- AgAu9Mg2 (P4/mmm), lead on the magnesium site (Pb_Mg), 1 in 4: r2SCAN substitution energy 2.24 eV
- CdCu2GeSSe3 (010) (Cm), 4.0 Å film: AM05 theoretical band gap 1.67 eV
- L21 Cu2InZr (110), 4.5 Å film: vdW-DF-cx work function 3.94 eV
- K3ZnH5 (I4/mcm): r2SCAN+D3(BJ) hole mass (harmonic mean over directions) 1.745 m_e
- AlB2N2P (I-4m2): PBEsol shear modulus (Hill average) 165.4 GPa, Young's modulus (Hill average) 395.3 GPa, elastic constant C11 468.8 GPa, elastic constant C12 34.16 GPa
- NbVMo3 (C2/c), Ti substituting for Mo (next to 7 Mo, 6 Nb and 1 V), 1 in 18: PBEsol substitution energy 0.01 eV
- Ni4Si (110) (I4/m), 3.8 Å film: mBEEF (remark: doubtful: the average over energy may be far from the value at the Fermi level itself, and can even change the other way) density of states within about 0.2 eV of the Fermi level 1.887 states/eV per atom
- InPd5Sc6 (C2/m), neutral scandium-site vacancy (V_Sc) (next to 1 In, 7 Pd and 6 Sc), 24-atom cell, from the pure elements: PET-OMAD-S (machine-learned potential) formation energy 1.85 eV